With DFT-r2SCAN, we obtain for CoNiAl2 [P4/mmm] (fixed CoNiZn2 cell) (remark: without LO-TO splitting) a highest zone-center phonon of 395 cm-1. Calculations on Mg5S2Te3 [I-4m2] ([110], [001] shear strain component = +3.6%) with DFT-PBEsol (remark: without LO-TO splitting) yield a highest zone-center phonon of 331 cm-1. Calculations on CdZn4O5 [R3m] (+2% (0001) biaxial strain) with DFT-r2SCAN (remark: without LO-TO splitting) yield a highest zone-center phonon of 567 cm-1. Calculations on Rb3LuBr6 [R-3] with SevenNet-0 (machine-learned potential) (remark: without LO-TO splitting) yield a highest zone-center phonon of 158 cm-1.